Compound, Symmetry, Case, Theory, Remark, Result
electron-impact dissociative attachment of AsO2H gas forming As(O)H and O⁻, -, -, B2GP-PLYP-D3(BJ)//ωB97X-D3(BJ), not checked against measurements, thermochemical onset at 0 K 2.21 eV
bare (0001) face of low quartz (SiO2) terminated by siloxane groups, -, "reaction MeOH → OMe* + H* (dissociative adsorption), A_cell = 1.44 nm²", RPBE//r2SCAN+rVV10, not checked against measurements, "reactant adsorption energy (negative if bound) 0.07 eV; reaction energy (from the separated reactants to the product, at the best site found) 2.62 eV"
amorphous InGaZnO4 quenched at 3 K/ps, -, "In atom (neighbours O at 2.09, 2.10, 2.19, 2.20 and 2.22 Å; nearest metal Zn at 3.25 Å; 3.51 Å from the defect) at an O vacancy (charge +1; the missing O was bonded to 3 Ga; nearest metals Ga at 1.8 Å, Ga at 2.0 Å, Ga at 2.4 Å, Ga at 2.8 Å and Zn at 3.4 Å)", LAK on r2SCAN geometries, a learned potential made the glass; this form is never the stable one in HSE06, s-like net spin within the atom's PAW radius -0.001 electrons; p-electron spin moment of the atom within its PAW sphere -0.002 electrons; d component of the site-projected spin magnetisation (PAW sphere) 0.000 electrons
a single Ni adatom on two layers of pseudomorphic Ni on Cu(100), -, -, transition-state theory on r2SCAN+rVV10 with PBEsol's prefactor, "not checked against measurements; the added element's arrangement is assumed; the prefactor is assumed, and may be tenfold off", single-path rate of place exchange between adatom and surface atom at 25 °C 0.0068 s⁻¹; single-path rate of place exchange between adatom and surface atom at 100 °C 6.1 s⁻¹; single-path rate of place exchange between adatom and surface atom at 250 °C 14000 s⁻¹; single-path rate of place exchange between adatom and surface atom at 400 °C 1.1e+06 s⁻¹
Ga2O3 with an amorphous structure, -, "O atom (bonded to 3 Ga; 2.92 Å from the defect) at an O vacancy holding one H (charge +1; as H on metal; the missing O was bonded to 3 Ga; nearest metals Ga at 1.8 Å, Ga at 2.0 Å, Ga at 2.3 Å, Ga at 3.1 Å and Ga at 3.2 Å)", HSE06 on r2SCAN geometries, such values missed their lab check; a learned potential made the glass, ¹⁷O quadrupolar coupling constant C_Q 5.65 MHz
gallium nitride, -, "Mg substituting for Ga (MgGa), charge 0, spin 1/2, about C1 symmetry, nucleus: Ga with 4 N at 1.91 to 1.96 Å, 1.91 Å from the atom with the most spin, mean of 2 alike, the higher in isotropic coupling's size of 2 such", HSE, may not be the lowest state of this charge; the cell is far too small for this state, CQ(⁶⁹Ga) -11.1 MHz; quadrupole asymmetry parameter 0.15; site spin magnetisation (Voronoi-cell integration) -0.002 electrons; spin-up minus spin-down s occupation in the atom's PAW sphere -0.002 electrons; atomic p spin population ρp (PAW sphere) -0.001 electrons; Nd↑ − Nd↓ in the atom's PAW sphere 0.003 electrons
Sr3Sn5, Cmcm, "r2SCAN-relaxed structure, b < a < c", r2SCAN+SOC, -, average Fermi velocity 4.68 ×10⁵ m/s
amorphous ZrF4 model, -, "reaction Zr(acac)* + F* + Sn(acac)2(g) → Zr(acac)2* + SnF(acac)(g) at a top Zr atom (originally bonded to 6 F), 1.39 nm² slab cell", RPBE//r2SCAN+rVV10, not checked against measurements; a state may be metastable; crowded by its periodic images; one site of one small amorphous model, energy of reaction for ligand uptake 0.49 eV
a-Al2O3 (7.2 OH/nm²), -, "reaction iPrOH → OiPr* + H* (by O-H scission; iPrOH = isopropanol), lateral cell area 1.11 nm², under 10 Pa of gas", transition-state theory on ωB97M-V//r2SCAN+rVV10, r2SCAN+rVV10 missed its lab check on sticking probabilities; one patch of a glass that a learned potential made; the slab has a lower form; with estimated vibrations, log10 of the rate constant from the adsorbed state in s⁻¹ at 250 °C 6.7
rhombohedral molybdenum disulfide, -, Zn substituting for Mo (ZnMo), DD-RSH-CAM, a charge may not be stable, trap level Et − Ev (2−/3−) 1.31 eV; trap depth Ec − Et (2−/3−) 0.07 eV
"atomic H adsorbed on fluorinated anatase TiO2(001), with 4.7 terminal F per nm²", -, areal density of adsorbates: 0.78 nm⁻², RPBE-D3//r2SCAN+rVV10, "not checked against measurements; a self-trapped state could be lower; the gap nearly closes, so it's sensitive to the cell and method; distant slab atoms move, so it may depend on the cell's size; the real surface's reconstruction is left out", ΔE_ads (negative means binding) -1.93 eV; E(adsorbate/surface) − E(surface) − ½E(H2) 0.35 eV
diamond cubic Si, Fd-3m, I on Si's site, HSE, -, highest stable charge state 2 e; q_min (lowest stable charge state) 0.00 e
CH3 adsorbed on Al/Rh-terminated RhAl(110) precovered with 7.9 CH3 per nm², -, slab cell with a surface area of 1.01 nm², optB88-vdW//rev-vdW-DF2, the same calculation in rev-vdW-DF2 missed its lab check on clean surfaces, binding energy to the surface (negative if bound) -0.81 eV; adsorption energy penalty vs. the clean surface (positive = weaker binding) 1.02 eV
reaction Co(EtCp)2* → Co(EtCp)* + (EtCp)* on Al/Co-terminated CoAl(110), -, -, RPBE//rev-vdW-DF2, DFT didn't follow the whole path, transition-state energy relative to the gas-phase reactant 1.17 eV
2H-tungsten diselenide, -, "Nb substituting for W (NbW), best-case growth conditions for incorporation, μ_Nb = -1.6 eV and μ_W = -0.42 eV with the elemental standard states as zero", r2SCAN+rVV10 with HSE06 band edges, not checked against measurements, formation energy E_f of the defect with charge -1 for a Fermi level at the top of the valence band 0.35 eV; ΔHf (EF = E_VBM + Eg/2) -0.40 eV
splitting of adsorbed CO into adsorbed carbon and oxygen atoms on the (211) surface of rhodium already carrying 7.5 oxygen atoms per square nanometer, -, slab cell with a surface area of 1.07 nm², RPBE//rev-vdW-DF2, "the layer rearranges into a higher form than its reference, and a lower one may exist; the barrier may be too low, as DFT didn't follow the whole path", "energy barrier for the surface reaction from the adsorbed initial state 3.19 eV; reverse Ea relative to isolated adsorbed products 1.63 eV; transition-state energy relative to the gas-phase reactant 1.97 eV; change in apparent activation energy relative to the clean surface, both measured from the gas phase 1.66 eV"
tungsten carbide, P-6m2, "unsupported Ø 1.54 nm nanowire with [2-1-10] axial orientation, made, 52 atoms/cell, cell formula W26C26", r²SCAN, "magnetic here, unlike the bulk, perhaps spuriously", mean relative bond-length change Δd/d0 on relaxing the ideal bulk-truncated structure -1.6 %; largest center-to-center distance between atoms across the nanowire 13.9 Å
"gaseous Rh(C8H12)(C7H7O) (C8H12 has SMILES CC1=C(C)C(C)=C1C, C7H7O has SMILES CC([O-])=C1C=CC=C1)", -, "from the crystal with space group P-1, 2 formula units per primitive cell, hypothetical packing copied from the Co analogue", rev-vdW-DF2, -, magnitude of the molecular dipole 4.41 D; average Rh–C bond length 2.184 Å
zinc-blende InAs, F-43m, "Fe on In's site, in the growth that favours it most, with chemical potentials relative to the elements of -0.02 eV for Fe and -0.48 eV for In", r2SCAN+rVV10 with HSE06 band edges, not checked against measurements, formation energy E_f of the defect with charge 0 for a Fermi level at the top of the valence band 1.07 eV; formation energy E_f of the defect with charge -1 for a Fermi level at the top of the valence band 1.72 eV; ΔHf (EF = E_VBM + Eg/2) 1.07 eV
bare W(110), -, "MoCl5 adsorbed on a full inhibitor layer of butylamine (bound by BuNH2 → C4H10N* + ½ H2; 6.1 per nm²), less one molecule per cell,, 1.48 nm² cell, gas at 10 Pa", transition-state theory on optB88-vdW//r2SCAN+rVV10, "not checked against measurements; it binds more strongly between the inhibitors; the adsorbed precursor is ionized, so this holds only at about one per cell; with estimated vibrations", "log10 θ_mol,eq (fractional, non-reactive) at 400 °C -0.9"
amorphous In-Ga-Zn oxide (In:Ga:Zn = 2:1:1), -, nearest metal to an H on metal at interstitial H (charge -1), r²SCAN, "such values missed their lab check, which had only other elements; a learned potential made the glass; some sites include a lasting rearrangement of the glass; most sites probably have a lower form", "average magnitude of C_Q = e²qQ/h for ¹¹⁵In over 10 sites where the species is In 244 MHz; ¹¹⁵In quadrupole coupling e²qQ/h (C_Q), smallest magnitude among 10 sites occupied by In 150 MHz; largest absolute ¹¹⁵In quadrupole coupling constant C_Q among 10 sites where the atom is In 398 MHz; spread (1 s.d.) in the absolute value of the nuclear quadrupole coupling constant C_Q of ¹¹⁵In among 10 sites where the atom is indium 72 MHz; size of the quadrupole coupling C_Q of ¹¹⁵In (mean over the 3 sites where it's bonded to 4 O and 1 H) 256 MHz; size of the quadrupole coupling C_Q of ¹¹⁵In (mean over the 6 sites where it's bonded to 5 O and 1 H) 245 MHz"
gas-phase reaction Ir(acac)3 → Ir(acac)2(CH3) + CH3C(O)CHCO, -, acac: acetylacetonate, rev-vdW-DF2//PBE0-D3(BJ), not checked against measurements, ΔH_rxn at 298 K 208.2 kJ/mol
Li2MgTl, Fm-3m, r2SCAN structure, GGA-PBEsol, -, areal ballistic conductance for transport normal to the (001) plane 0.640 ×10¹⁵ S/m²; areal ballistic conductance for transport normal to the (110) plane 0.665 ×10¹⁵ S/m²; areal ballistic conductance for transport normal to the (111) plane 0.681 ×10¹⁵ S/m²
"Hf(NMe2)4 adsorbed on Ge(100)-(2×1), with one H on each dimer atom", -, "not dissociated, surface concentration 0.78E14 cm-2", r2SCAN+rVV10, -, energy cost of deforming the surface to its adsorbed geometry 0.01 eV; adsorbate preparation energy 0.03 eV; interaction energy between the deformed adsorbate and the deformed surface -0.72 eV; nonlocal vdW term of the adsorption energy -0.54 eV
pristine (100) surface of TiN, -, "reaction [C4H7O]* + Ru(EtCp)2 → EtCp* + [C4H7O]Ru(EtCp)* (Ru(EtCp)2 = bis(ethylcyclopentadienyl)ruthenium) at a full inhibitor layer of butanal (bound by butanal → C4H7O* + ½ H2; 5.6 per nm²), in-plane cell area 1.78 nm²", rev-vdW-DF2//r2SCAN+rVV10, "not checked against measurements; a structure isn't fully relaxed; from a constrained structure, not a true saddle", ΔETS (vs. separated reactants) 7.21 eV; barrier height measured from the adsorbed state 7.88 eV
"hydroxylated monoclinic HfO2(-111), with 2.3 terminal OH and 2.3 bridging OH per nm²", -, "Cl atom (in ClF, which has no bond to the surface; bonded to F) of reacted ClF3 (split into ClF2 (on Hf) and F (on Hf)), coverage 0.76 per nm²", HSE06 ΔSCF on r2SCAN+rVV10 geometries, "its lab check passed, but had no case like this; other products may be lower; less sure, as electrons probably drifted into a level that the hole pulls down", "Cl 2p3/2 core-level binding energy (CLBE, from the surface's pre-adsorption vacuum level, aligned to one measured peak) 206.14 eV"
gaseous InMe2(dmp), -, name: (3-dimethylaminopropyl)dimethylindium (DADI), B2GP-PLYP-D3(BJ)//ωB97X-D3(BJ), not checked against measurements; the ion is at best metastable, VDE of the rearranged anion 1.03 eV
the gas-phase dissociative ionization e⁻ + TaMeCl3 → TaCl3⁺ + CH3 + 2 e⁻, -, -, PBE0-D3(BJ)//ωB97X-D3(BJ), not checked against measurements, thermochemical onset at 0 K 10.39 eV
an O vacancy near the interface of amorphous HfO2 on amorphous InGaZn4O7, -, "6.7 Å into the amorphous InGaZn4O7 from interface 1, total charge 0, reaction: the O vacancy + H2 → 2 H on its cations", r2SCAN+rVV10 + transition-state theory with a kT/h prefactor, one path at one site in one model; not checked against measurements, "order of magnitude, log10(k/s⁻¹), of the forward rate with zero-point vibrational energy correction at 125 °C -4.6; order of magnitude, log10(k/s⁻¹), of the forward rate with zero-point vibrational energy correction at 400 °C 2.8; log10 kr (s⁻¹, ZPE-corrected, T = 125 °C) 5.2; log10 kr (s⁻¹, ZPE-corrected, T = 400 °C) 8.6"
"bare NiSi(010), in the setting Pnma, whose b is the shortest axis", -, "C atom (in C2H5S; bonded to 3 H and C) of reacted EtSH (split into C2H5S (on Si) and H (on Si)), coverage 0.89 per nm²", r2SCAN on r2SCAN+rVV10 geometries, "the thin slab distorts; the surface is metastable, as it has a lower form; other products may be lower", "net Bader charge of the carbon atom in the ground state 0.11 e; final-state partial charge on C from Bader analysis, including the charge of the core hole -1.10 e; increase in the adsorbate's Bader electron population with the core hole (an overestimate of the charge transfer) 0.39"
aqueous deprotonation reaction [NbO(OH)2(H2O)3]⁺ → [NbO(OH)3(H2O)2] + H⁺, -, -, DLPNO-CCSD(T)/CBS//B3LYP-D4 plus ωB97M-V/SMD solvation with no outer waters and a literature proton hydration energy, the same calculation in ωB97M-V/SMD missed its lab check; the method's mean absolute error on like measurements is 4.4 log units, acid dissociation constant (pKa) at 25 °C 0.8
clean Mo(110), -, "reaction Mo(NtBu)2(NMe2)2 → Mo(NtBu)2(NMe2)* + NMe2* (Mo(NtBu)2(NMe2)2 = bis(tert-butylimido)bis(dimethylamido)molybdenum) at a full inhibitor layer of butylphosphonic acid (bound by BuPO3H2 → PC4H10O3* + ½ H2; 5.9 per nm²), less one molecule per cell,, in-plane cell area 1.54 nm²", rev-vdW-DF2//r2SCAN+rVV10, "not checked against measurements; a surface atom is drawn up, over an unknown barrier; its electronic state is in doubt; the inhibitors move aside, over an unknown barrier; the reference layer relaxed to a lower form; the top may be a constrained point on the way into the layer", "ΔETS (vs. separated reactants) 8.14 eV; transition-state energy difference between the inhibited and uninhibited surfaces (inhibited − uninhibited, each at its best site) 12.15 eV"